Within r2SCAN+rVV10, an isolated slab with 8 metal-atom layers built from bulk P21/c Hf0.5Zr0.5O2 in the (-101) orientation (alternating Hf and Zr planes, 1 HF adsorbed per 35 Å² cell on each surface) (remark: not checked against measurements) is found to have a tensile (+) or compressive (−) surface stress along the cell's 5.21 Å axis of 0.34 N/m, a transverse surface stress (90° to the 5.21 Å cell axis, tensile > 0) of 2.27 N/m and a surface shear stress magnitude along the 5.21 Å cell vector of 0.01 N/m.